We ran r2SCAN on Nb₇Mn₆(101̄1) [#166] (12.6 Å thick layer) and found that its work function is 4.14 eV.
When VMo₆(101̄1) [#166] (3.7 Å thick layer) is calculated with PBEsol, the work function is 4.14 eV.
We ran r²SCAN+D3(BJ)-ATM on Ag₂CuInS₄(100) [#82] (8.4 Å thick layer) and found that its work function is 5.37 eV.
We ran PBEsol on the (10-10) surface of Hf2Si [P-62m] (12.5 Å film) and found that its work function is 3.93 eV.
When a (110) film of La3Zn2Al (about 13 Å thick) is calculated with optB88-vdW, the work function is 2.52 eV.
We ran LDA on the (110) surface of FeZn2 [I4/mmm] (9.1 Å film) and found that its work function is 3.82 eV.
When La₂AgGa₂(100) [#127] (7.1 Å thick layer) is calculated with r2SCAN, the work function is 2.88 eV.
We ran PBEsol on Cl on the S site (next to 3 Sn) in a sheet of TaSn₂S₄Se₂ (1 out of 12) and found that its work function is 5.24 eV.
When half-Heusler TaCoSn(110) (4.2 Å thick layer) is calculated with r2SCAN, the work function is 4.31 eV.
When the (110) surface of Ca4AuSnN2 [Amm2] (7.1 Å film) is calculated with PBEsol, the work function is 3.37 eV.
We ran optPBE-vdW on the (100) surface of Hf3RhCo2 [Cmmm] (9.0 Å film) and found that its work function is 4.05 eV.
We ran HSE06 on a (100) film of BaMnFeP₂ (thickness ≈ 8 Å) (remark: doubtful) and found that its work function is 3.42 eV.
We ran r²SCAN+D4 on the (010) surface of Ag2AsSe3 [Imm2] (6.0 Å film) (remark: doubtful) and found that its work function is 5.39 eV.
When CaLa₄Zn₅(110) [#123] (7.8 Å thick layer) is calculated with r²SCAN+SOC, the work function is 3.13 eV.
When the (001) surface of Ti3Nb2 [I4/mmm] (21.8 Å film) is calculated with rev-vdW-DF2, the work function is 3.59 eV.
We ran PBEsol on TiSbTe(100) [#71] (11.1 Å thick layer) and found that its work function is 4.30 eV.
We ran HSE12s on NbRh₈(001) [#139] (3.8 Å thick layer) and found that its work function is 4.87 eV.
We ran r2SCAN on PdNiSn₄(010) [#14] (10.4 Å thick layer) (remark: doubtful: the cells may differ in a second way, such as a distortion that only some of them made, so their differences needn't come from the stated change) and found that its work function is 4.33 eV.
We ran WC on Nb₄CrSi₃(101) [#140] (10.9 Å thick layer) and found that its work function is 4.15 eV.
When Hf₂Co₂Au(100) [#127] (3.5 Å thick layer) is calculated with PBEsol+SOC, the work function is 3.98 eV.
We ran PBEsol+SOC on MnRuCoSn(110) [#216] (4.3 Å thick layer) and found that its work function is 4.53 eV.
We ran r²SCAN-L on the (100) surface of Ag2GaAl6 [C2/m] (16.9 Å film) and found that its work function is 4.08 eV.
We ran r2SCAN on the (101) surface of Y5Ir4Ni [P4/mmm] (9.8 Å film) and found that its work function is 3.60 eV.
We ran r2SCAN on Pt₅PdCu₆(001) [#10] (6.5 Å thick layer) and found that its work function is 5.34 eV.
When Sc₂TeSe(101̄0) [#166] (11.4 Å thick layer) is calculated with PBEsol, the work function is 3.77 eV.
We ran TM on Sc₂PdSi₂(100) [#127] (9.5 Å thick layer) and found that its work function is 3.65 eV.
We ran SG4 on RhPt₂B(100) [#59] (4.2 Å thick layer) and found that its work function is 5.05 eV.
When a sheet of Cr3CoTe8 [C2/m] (1 layer) is calculated with r²SCAN+rVV10, the work function is 5.43 eV.
When Ru₃Co(0001) [#194] (4.2 Å thick layer) is calculated with PBEsol, the work function is 5.17 eV.
When a (11-20) film of In₂AuCoSb₂ (thickness: approx. 9 Å, indexing: ordered cell) is calculated with HSE06, the work function is 4.54 eV.
When IrPt₈(110) [#139] (11.7 Å thick layer) is calculated with PBEsol, the work function is 5.76 eV.
When the (010) surface of VMo3 [Immm] (6.5 Å film) is calculated with LDA, the work function is 5.26 eV.